Na2Ga3H11 [#6] was studied in HSE06, where its computed band gap equals 5.89 eV.